clean (111) facet of Cu, reaction Ru(tmm)(CO)3 → Ru(tmm)(CO)2* + CO* (Ru(tmm)(CO)3 = tricarbonyl(trimethylenemethane)ruthenium), 0.88 nm² cell
functional: rev-vdW-DF2//r2SCAN+rVV10
remark: r2SCAN+rVV10 missed its lab check on barriers; an approximate top, which may be no true saddle
transition-state energy (relative to the separated reactants): -0.05 eV

a-HfO₂ with an OH site density of 6.7 sites/nm², reaction [C4H9S]* + ZrCl4 → Cl* + [C4H9S]ZrCl3 at a full inhibitor layer of butanethiol (bound by BuSH + OH* → C4H9S* + H2O; 3.3 per nm²), less one molecule per cell,, 1.19 nm² cell
functional: ωB97M-V//r2SCAN+rVV10
remark: not checked against measurements; from a constrained structure, not a true saddle; one patch of a glass that a learned potential made
transition-state energy (relative to the separated reactants): -1.30 eV
activation barrier (from the adsorbed state): 0.53 eV

methylated amorphous SiO2 (a model of SiOCH), with 2.8 Si-CH3 and 1.4 OH per nm², reaction O-[C3H9Si]* + NiCp2 → O-Ni(C5H5)* + [C3H9Si]C5H5 (NiCp2 = bis(cyclopentadienyl)nickel) at a full inhibitor layer of (dimethylamino)trimethylsilane (bound by SiMe3(NMe2) + H* → SiC3H9* + C2H7N; 0.7 per nm²), 1.45 nm² cell
functional: rev-vdW-DF2//r2SCAN+rVV10
remark: not checked against measurements; an unconfirmed saddle; its electronic state is in doubt; one patch of a glass that a learned potential made; the slab may have a lower form
transition-state energy (relative to the separated reactants): 2.24 eV
activation barrier (from the adsorbed state): 2.78 eV

clean (110) facet of W, reaction Mo(cht)(CO)3 → Mo(cht)(CO)2* + CO* (Mo(cht)(CO)3 = tricarbonyl(cycloheptatriene)molybdenum) at a full inhibitor layer of butanal (bound by butanal → C4H7O* + ½ H2; 4.0 per nm²), 1.48 nm² cell
functional: r2SCAN+rVV10
remark: not checked against measurements; from a constrained structure, not a true saddle; the inhibitors move aside, over an unknown barrier
transition-state energy (relative to the separated reactants): 1.14 eV
activation barrier (from the adsorbed state): 1.71 eV
shift of the transition-state energy by the inhibitor (inhibited less uninhibited surface, each at its best site): 7.21 eV

clean (101̄0) facet of Ru, reaction MoO2Cl2 → MoO2Cl* + Cl* at a full inhibitor layer of (dimethylamino)trimethylsilane (bound by SiMe3(NMe2) → SiC5H14N* + ½ H2; 2.2 per nm²), 0.92 nm² cell
functional: optB88-vdW//r2SCAN+rVV10
remark: not checked against measurements; its electronic state is in doubt; r2SCAN+rVV10's magnetism here may be an artefact
transition-state energy (relative to the separated reactants): -3.31 eV
activation barrier (from the adsorbed state): 0.15 eV
reaction energy (from the separated reactants to the adsorbed products): -3.55 eV

bare TiN(100), reaction Ru(EtCp)(NC4H4) → C11H12NRu* + H* (by C-H scission, on the surface's metal atoms; Ru(EtCp)(NC4H4) = (ethylcyclopentadienyl)(pyrrolyl)ruthenium) at a full inhibitor layer of acetic acid (bound by AcOH → C2H3O2* + ½ H2; 5.6 per nm²), 1.78 nm² cell
functional: r2SCAN+rVV10
remark: not checked against measurements; from a constrained structure, not a true saddle; its electronic state is in doubt
transition-state energy (relative to the separated reactants): 3.80 eV
activation barrier (from the adsorbed state): 4.40 eV
shift of the transition-state energy by the inhibitor (inhibited less uninhibited surface, each at its best site): 4.32 eV